First-principles data

NbMoS4, two-dimensional (2D) nanosheet, ΔL/L0 = +3% along the in-plane direction orthogonal to a shortest lattice vector, other dimensions clamped by DFT-PBEsol → density of states within about 0.2 eV of the Fermi level 0.461 states/eV per atom, energy relative to the unstrained cell 9.644 meV/atom, uniaxial stress, positive in tension 3.463 N/m
PdNiSi (space group F-43m, No. 216) by revPBE → density of states within about 0.2 eV of the Fermi level 0.618 states/eV per atom, mean Fermi velocity 6.563 10⁵ m/s
niobium indium carbide MAX phase (space group P63/mmc, No. 194), +1.5% (11-20) biaxial strain by optB86b-vdW → density of states within about 0.2 eV of the Fermi level 0.476 states/eV per atom
CCOC (Ca2CuO2Cl2) (space group I4/mmm, No. 139) by rev-vdW-DF2 → density of states within about 0.2 eV of the Fermi level 0.124 states/eV per atom
TiMo3N2 (space group Imm2, No. 44) by DFT-r2SCAN → density of states within about 0.2 eV of the Fermi level 0.339 states/eV per atom
B2 ruthenium monoaluminide (space group Pm-3m, No. 221), +0.75% (111) biaxial strain by TPSS → density of states within about 0.2 eV of the Fermi level 0.792 states/eV per atom, mean Fermi velocity 5.540 10⁵ m/s
CaCu5-type lanthanum pentanickel by PW91 → density of states within about 0.2 eV of the Fermi level 0.971 states/eV per atom, spin polarisation near the Fermi level -40.17 %, largest spin moment on one atom 0.341 μB
ZrTa2C3 (space group P-3m1, No. 164), +0.8% uniaxial strain parallel to [0001] by DFT-r2SCAN → density of states within about 0.2 eV of the Fermi level 0.276 states/eV per atom, energy relative to the unstrained cell 1.007 meV/atom, uniaxial stress, positive in tension 3.614 GPa